SrMgZn2Ge2 in P-3m1, -2.4% biaxial strain in the (0001) plane, other dimensions held; SOGGA; calculated band gap: 0.00 eV
MgZn2F6 in P-31m, at 12 GPa; DD-RSH-CAM; calculated band gap: 12.06 eV
Sc2SiGeO7 in Cm, -1.5% biaxial strain in the (001) plane; MN12-SX; calculated band gap: 6.78 eV
orthorhombic Zn-Cu-Al compound ZnCuAl in Ama2; WC; calculated band gap: 0.00 eV
MgHg3S4 in C2/m; LC-ωPBE; calculated band gap: 5.99 eV
Ag2CrInO4 in C2/m; N12 (remark: not the ground state); calculated band gap: 0.46 eV
tetragonal barium lanthanum tantalum oxide Ba2LaTaO6 in I4/m; evGW0@r2SCAN; calculated band gap: 5.41 eV
ScAlN2 in P4/mmm, +1.2% biaxial strain in the (001) plane; DFT-LDA; calculated band gap: 0.49 eV